Compound  Space group  Theory  Harmonic average of the effective mass of holes over crystal directions [mₑ]
ZrHfO4  Pmmm  r2SCAN  1.942